r2SCAN run on In₂Pd₈Se in P4/mmm, No. 123 finished: electron-phonon resistivity at 300 K = 25 μΩ-cm
r2SCAN and r2SCAN+rVV10 run on β-gallium selenide finished: highest LO frequency of the IR-active modes = 252 1/cm
r2SCAN run on AlIn₃N₄ in Cm, No. 8, at 300 kelvin finished: frequency ω at which the normalized cumulative κL reaches 50% = 75 1/cm, frequency ω at which the normalized cumulative κL reaches 90% = 140 1/cm
r2SCAN + SOC run on Ga₄CdSb₄Se in R3m, No. 160 (remark: The undoped crystal's own electrons and holes change the coefficient by 10 μV/K or more up to 10¹⁸ per cm³ at 600 K and up to 10¹⁹ at 900 K, and the second set's often at heavier doping and lower temperature too. Those values, of which some even have their sign reversed, hang on the gap, and on giving electrons and holes the same relaxation time. r2SCAN usually makes a gap too narrow. HSE06 gives these bands a gap of 0.60 eV) finished: undoped conductivity σ along lattice vector a divided by scattering time τ at 300 K = 0.0040 ×10¹⁸ per Ω m s, undoped conductivity σ along lattice vector a divided by scattering time τ at 600 K = 0.13 ×10¹⁸ per Ω m s, undoped conductivity σ along lattice vector a divided by scattering time τ at 900 K = 0.58 ×10¹⁸ per Ω m s, intrinsic σ/τ along c at 300 K = 0.0025 ×10¹⁸ per Ω m s, intrinsic σ/τ along c at 600 K = 0.074 ×10¹⁸ per Ω m s, intrinsic σ/τ along c at 900 K = 0.26 ×10¹⁸ per Ω m s
r2SCAN run on yttrium oxyorthogermanate in P2₁/c, No. 14, at 300 kelvin finished: intragrain lattice thermal conductivity along a for a grain size of 100 nm = 2.3 W/(m K), b-axis lattice thermal conductivity of a single 100 nm grain = 3.7 W/(m K), lattice thermal conductivity κL of an individual 100 nm crystallite along the c axis = 3.2 W/(m K)
r2SCAN+U run on HfMn₃Ba₄O₁₂ in R-3m, No. 166, at 600 kelvin finished: lattice thermal conductivity = 2.9 W/(m K), lattice thermal conductivity κ_pure of isotopically pure material = 2.9 W/(m K), lattice thermal conductivity at a crystallite size of 100 nm = 2.4 W/(m K), phonon thermal diffusivity Dph = 0.99 mm²/s, isochoric heat capacity per unit volume = 2.91 MJ/(m³ K), Cv-weighted anharmonic phonon linewidth as % of frequency = 3.0
r2SCAN+rVV10 and r2SCAN run on Bi₂MgBa₂ in Cmc2₁, No. 36 (remark: signs depend on the cell's orientation) finished: piezoelectric polarisation per unit strain, e15 = -0.05 C m⁻², piezoelectric polarisation per unit strain, e24 = -0.25 C m⁻², piezoelectric polarisation per unit strain, e31 = 0.00 C m⁻², piezoelectric polarisation per unit strain, e32 = -0.35 C m⁻², piezoelectric polarisation per unit strain, e33 = 0.48 C m⁻²
r2SCAN run on Sn₂BeMgP₄ in I-4, No. 82 (remark: signs depend on the cell's orientation) finished: electro-optic tensor element r63 = -1.71 pm/V, electro-optic tensor element r41 = -1.40 pm/V, electro-optic tensor element r13 = -0.87 pm/V, electro-optic tensor element r51 = -0.87 pm/V
r2SCAN+rVV10 run on cadmium sulphide in R3m, No. 160, at 300 kelvin finished: phonon frequency at 50% of cumulative κ_lat (grain size 100 nm) = 50 1/cm, phonon frequency at 90% of cumulative κ_lat (grain size 100 nm) = 111 1/cm
HSE06 run on praseodymium pentaphosphide in P2₁/m, No. 11, p-type conduction finished: Seebeck coefficient at 600 K and a carrier concentration of 1e+18 cm⁻³ = 458 μV K⁻¹, Seebeck coefficient at 600 K and a carrier concentration of 1e+19 cm⁻³ = 381 μV K⁻¹, Seebeck coefficient at 600 K and a carrier concentration of 1e+20 cm⁻³ = 204 μV K⁻¹, Seebeck coefficient at 600 K and a carrier concentration of 1e+21 cm⁻³ = 82 μV K⁻¹
HSE06 + SOC run on C40 chromium disilicide in P6₂22, No. 180 finished: undoped electrical conductivity over relaxation time at 900 K = 0.0036 ×10¹⁸ per Ω m s
r2SCAN + SOC run on Pd₄Hf₃As₄ in Pm, No. 6 (remark: The undoped crystal's own electrons and holes change the coefficient by 10 μV/K or more up to 10²⁰ per cm³ at 300 K, up to 10²⁰ at 600 K and up to 10²¹ at 900 K, and the second set's often at heavier doping and lower temperature too. Those values, of which some even have their sign reversed, hang on the overlap, and on giving electrons and holes the same relaxation time. r2SCAN can close a real gap. HSE06 gives these bands no gap) finished: Seebeck coefficient α without doping (third most conductive axis, T = 300 K) = -19 μV K⁻¹, Seebeck coefficient α without doping (third most conductive axis, T = 600 K) = 0 μV K⁻¹, Seebeck coefficient α without doping (third most conductive axis, T = 900 K) = 6 μV K⁻¹
r2SCAN run on Sr₂BaF₈ in Immm, No. 71 (remark: has imaginary modes; may be too low, without LO-TO splitting) finished: largest phonon frequency in the Brillouin zone = 402 1/cm
r2SCAN run on ZnY₂S₄ in Pnma, No. 62, at 300 kelvin finished: lattice thermal conductivity (κl) along [100] = 3.5 W/(m K), lattice thermal conductivity along the b axis = 5.0 W/(m K), κL along c = 4.9 W/(m K)
HSE06 run on V₂MgO₂F₆ in P1, No. 1 finished: optical permittivity ε_opt = 2.65, refraction index = 1.63, refractive index anisotropy (Δn) = 0.282, sub-gap reflectivity R = 0.057, electronic polarizability = 12.7 Å³ per formula unit
r2SCAN run on Dy2S3 in Pnma, at 300 K finished: frequency ω at which the normalized cumulative κL reaches 50% = 51 1/cm, frequency ω at which the normalized cumulative κL reaches 90% = 127 1/cm